First-principles data

r2SCAN+rVV10 with HSE06 band edges gives Ge2Sb2Te5(0001) with a PbF2(111) overlayer a valence offset (film less substrate) of -2.60 eV and a conduction offset (film less substrate) of 2.49 eV.

r2SCAN+rVV10 with HSE06 band edges gives LaN(100) with a SrO(100) overlayer a valence offset (film less substrate) of -2.49 eV and a conduction offset (film less substrate) of 1.64 eV.

r2SCAN+rVV10 with HSE06 band edges gives orthorhombic BiVO4(010) with a GaF3(01-12) overlayer a valence offset (film less substrate) of -2.87 eV and a conduction offset (film less substrate) of 1.34 eV.

r2SCAN+rVV10 with HSE06 band edges gives P42/mnm MgF2(110) on P42/mnm ZnF2(100), fit 4 a valence offset (film less substrate) of -0.924 eV and a conduction offset (film less substrate) of 2.55 eV.

r2SCAN+rVV10 with HSE06 band edges gives MgSe(100) with a Bi2OS2(001) overlayer a valence offset (film less substrate) of -0.160 eV and a conduction offset (film less substrate) of -1.76 eV.

r2SCAN+rVV10 with HSE06 band edges gives SiC(110) (F-43m) with a NaF(100) overlayer a valence offset (film less substrate) of -3.88 eV and a conduction offset (film less substrate) of 2.74 eV.

r2SCAN+rVV10 with HSE06 band edges predicts that F-43m AlP(110) on I-42d CuGaS2(101), fit 2 has a valence offset (film less substrate) of -0.401 eV and a conduction offset (film less substrate) of -0.320 eV.

r2SCAN+rVV10 with HSE06 band edges predicts that PdP2O6(210) with a LiF(100) overlayer has a valence offset (film less substrate) of -0.409 eV and a conduction offset (film less substrate) of 7.49 eV.

r2SCAN+rVV10 with HSE06 band edges predicts that BeS(110) with a ZnTe(110) overlayer has a valence offset (film less substrate) of 1.68 eV and a conduction offset (film less substrate) of -0.361 eV.

r2SCAN+rVV10 with HSE06 band edges gives AlAs(110) with a CaSnF6(01-12) overlayer a valence offset (film less substrate) of -6.45 eV and a conduction offset (film less substrate) of -0.464 eV.

r2SCAN+rVV10 with HSE06 band edges predicts that BaSe(100) with a KMgF3(110) overlayer has a valence offset (film less substrate) of -5.56 eV and a conduction offset (film less substrate) of 1.57 eV.

r2SCAN+rVV10 with HSE06 band edges predicts that CaMg2Sb2(0001) with a CaI2(0001) overlayer has a valence offset (film less substrate) of -3.89 eV and a conduction offset (film less substrate) of -0.784 eV.

r2SCAN+rVV10 with HSE06 band edges gives I-42d CuAlSe2(110) on F-43m BeTe(110) a valence offset (film less substrate) of -0.502 eV and a conduction offset (film less substrate) of -0.576 eV.

r2SCAN+rVV10 with HSE06 band edges gives P-3m1 MgCl2(0001) on R-3m B6As(0001) a valence offset (film less substrate) of -2.26 eV and a conduction offset (film less substrate) of 1.35 eV.

r2SCAN+rVV10 with HSE06 band edges gives MgO(100) with a hexagonal CdS(10-10) overlayer a valence offset (film less substrate) of 0.673 eV and a conduction offset (film less substrate) of -3.83 eV.

r2SCAN+rVV10 with HSE06 band edges gives Na2Te(110) with a HfSiO4(110) overlayer a valence offset (film less substrate) of -3.16 eV and a conduction offset (film less substrate) of 1.41 eV.